Simulation summary

1 ML H(fcc)/Ru(0001), I atom (bonded to 3 Ru of the surface) of reacted SiI4 (split into I3Si (on Ru) and I (on Ru)), coverage 0.99 per nm²; PBEsol ΔSCF on r2SCAN+rVV10 geometries (remark: its lab check passed, but had no case like this; other products may be lower); I 3d5/2 binding energy (referenced to the Fermi level, calibrated to one measured line) 619.61 eV